Calculated properties

Rb2CN2 [C2/m]
functional: DFT (r2SCAN)
static relative permittivity: 6.9